DFT results

With r2SCAN, we obtain for AgCd2InS4 in No. 121 (biaxial ε_∥ = -3%, (001) plane) (remark: without LO-TO splitting) a top zone-centre optical mode of 321 cm-1.